Calculated properties

Rh<sub>2</sub>YB<sub>2</sub>C (space group I4/mmm), at 5 GPa by DFT (r2SCAN) => lowest zone-centre optic mode frequency (negative when imaginary) 110.2 cm-1
PtCo<sub>3</sub>Ir (space group R3m) by SevenNet-l3i5 (machine-learned potential) => lowest zone-centre optic mode frequency (negative when imaginary) 47.47 cm-1
BaCo4InO7 (space group F-43m) by MACE-MPA-0 (machine-learned potential) => lowest zone-centre optic mode frequency (negative when imaginary) -86.39 cm-1
Ga<sub>6</sub>Fe<sub>5</sub>Mn (space group Immm) by PET-OMat-S (machine-learned potential) (remark: not the ground state) => lowest zone-centre optic mode frequency (negative when imaginary) 92.37 cm-1
C<sub>7</sub>H<sub>10</sub>O<sub>5</sub> (space group P1) by r2SCAN+D3(BJ) => lowest zone-centre optic mode frequency (negative when imaginary) 63.31 cm-1
MoNb<sub>2</sub>HfAs<sub>4</sub> (space group Pmm2) by PET-OMAD-S (machine-learned potential) => lowest zone-centre optic mode frequency (negative when imaginary) 59.59 cm-1
trigonal selenium, +3% uniaxial strain along [11-20] by rev-vdW-DF2 => lowest zone-centre optic mode frequency (negative when imaginary) 119.5 cm-1
ordered Zr<sub>1.5</sub>Ti<sub>0.5</sub>CPb (space group P3m1) by hybrid DFT (HSE06) => lowest zone-centre optic mode frequency (negative when imaginary) 46.16 cm-1